DFT results

crystal & case & theory & remark & ¹⁷O quadrupolar coupling constant C_Q [MHz] \\
\hline
amorphous InGaZnO$_4$ quenched at 3 K/ps & O atom (bonded to 2 In and 1 Zn; 2.37 Å from the defect) at an O vacancy holding one H (charge +1; as H on metal; the missing O was bonded to 2 In, 1 Ga and 1 Zn; nearest metals Ga at 1.6 Å, Zn at 2.0 Å, In at 2.2 Å, In at 2.6 Å and Zn at 3.3 Å) & LAK on r2SCAN geometries & such values missed their lab check; a learned potential made the glass & 5.91 \\